First-principles data

Crystal, Space group, Theory, Result
PbO, No. 62, r²SCAN+rVV10, average self-force constant of Pb 136 N/m; average self-force constant of O 108 N/m
Sr3Mg2Cu2As4, No. 164, r²SCAN, average self-force constant of Sr 71 N/m; average self-force constant of Mg 96 N/m; average self-force constant of Cu 63 N/m; average self-force constant of As 108 N/m
K4CdBr6, No. 167, r²SCAN+rVV10, average self-force constant of K 27 N/m; average self-force constant of Cd 75 N/m; average self-force constant of Br 42 N/m
TlSe-type TlInSe2, -, r²SCAN+rVV10, average self-force constant of Tl 24 N/m; average self-force constant of In 135 N/m; average self-force constant of Se 91 N/m
VP2O7, No. 4, r²SCAN+U, average self-force constant of V 410 N/m; average self-force constant of P 971 N/m; average self-force constant of O 369 N/m
CsH3P2O6, No. 2, r²SCAN, average self-force constant of Cs 25 N/m; average self-force constant of H 152 N/m; average self-force constant of P 932 N/m; average self-force constant of O 380 N/m
SrSbAsO6, No. 149, r²SCAN, average self-force constant of Sr 103 N/m; average self-force constant of Sb 630 N/m; average self-force constant of As 557 N/m; average self-force constant of O 253 N/m
TlGaSe2, I4/mcm, r²SCAN+rVV10, average self-force constant of Tl 29 N/m; average self-force constant of Ga 147 N/m; average self-force constant of Se 104 N/m
alpha-KAlH4, -, r²SCAN, average self-force constant of K 25 N/m; average self-force constant of Al 282 N/m; average self-force constant of H 77 N/m
GaCrSnO6, No. 102, r²SCAN+U, average self-force constant of Ga 227 N/m; average self-force constant of Cr 370 N/m; average self-force constant of Sn 382 N/m; average self-force constant of O 227 N/m
C6H8CdN10O2, No. 43, r²SCAN+rVV10, average self-force constant of Cd 136 N/m; average self-force constant of C 857 N/m; average self-force constant of O 448 N/m; average self-force constant of N 641 N/m; average self-force constant of H 226 N/m
Nb3SBr7, P3m1, r²SCAN+rVV10, average self-force constant of Nb 274 N/m; average self-force constant of S 216 N/m; average self-force constant of Br 101 N/m
ScTi2N2, Immm, r²SCAN, average self-force constant of Sc 190 N/m; average self-force constant of Ti 245 N/m; average self-force constant of N 227 N/m
NiSiSe3, No. 12, r²SCAN+rVV10, average self-force constant of Ni 171 N/m; average self-force constant of Si 243 N/m; average self-force constant of Se 158 N/m
SrCuP, No. 194, r²SCAN, average self-force constant of Sr 81 N/m; average self-force constant of Cu 81 N/m; average self-force constant of P 118 N/m
Heusler Pd2MnAl, No. 225, r²SCAN, average self-force constant of Pd 100 N/m; average self-force constant of Mn 137 N/m; average self-force constant of Al 97 N/m
CaNbF6, No. 12, r²SCAN, average self-force constant of Ca 148 N/m; average self-force constant of Nb 549 N/m; average self-force constant of F 99 N/m
NaSi2N3, Cmc21, r²SCAN, average self-force constant of Na 71 N/m; average self-force constant of Si 572 N/m; average self-force constant of N 414 N/m
RbLa2NbO6, C2/m, r²SCAN, average self-force constant of Rb 64 N/m; average self-force constant of La 189 N/m; average self-force constant of Nb 605 N/m; average self-force constant of O 170 N/m
Ag(O2)F, No. 20, r²SCAN, average self-force constant of Ag 84 N/m; average self-force constant of O 319 N/m; average self-force constant of F 60 N/m
K3I2Br, No. 164, r²SCAN+rVV10, average self-force constant of K 28 N/m; average self-force constant of I 30 N/m; average self-force constant of Br 28 N/m
Cs2UO2Se2, No. 12, r²SCAN+rVV10, average self-force constant of Cs 34 N/m; average self-force constant of U 589 N/m; average self-force constant of O 212 N/m; average self-force constant of Se 77 N/m
Mg6HfO8, No. 225, r²SCAN, average self-force constant of Mg 159 N/m; average self-force constant of Hf 506 N/m; average self-force constant of O 196 N/m
DyCo2Si2, No. 139, r²SCAN, average self-force constant of Dy 134 N/m; average self-force constant of Co 224 N/m; average self-force constant of Si 213 N/m
Dy(SeO3)Cl, Pnma, r²SCAN, average self-force constant of Dy 219 N/m; average self-force constant of Se 548 N/m; average self-force constant of Cl 55 N/m; average self-force constant of O 240 N/m
ScGeTaO6, No. 102, r²SCAN, average self-force constant of Sc 253 N/m; average self-force constant of Ge 372 N/m; average self-force constant of Ta 491 N/m; average self-force constant of O 240 N/m
SbSe, No. 164, r²SCAN+rVV10, average self-force constant of Sb 86 N/m; average self-force constant of Se 65 N/m
Ba6Ga5O, No. 167, r²SCAN, average self-force constant of Ba 50 N/m; average self-force constant of Ga 60 N/m; average self-force constant of O 42 N/m
BaMnSnF6, No. 143, r²SCAN+U, average self-force constant of Ba 100 N/m; average self-force constant of Mn 157 N/m; average self-force constant of Sn 135 N/m; average self-force constant of F 71 N/m
La7Rh3, No. 186, r²SCAN, average self-force constant of La 54 N/m; average self-force constant of Rh 35 N/m
CsSb2S4, P-1, r²SCAN+rVV10, average self-force constant of Cs 34 N/m; average self-force constant of Sb 139 N/m; average self-force constant of S 107 N/m
BaSi6N8, No. 44, r²SCAN, average self-force constant of Ba 76 N/m; average self-force constant of Si 549 N/m; average self-force constant of N 417 N/m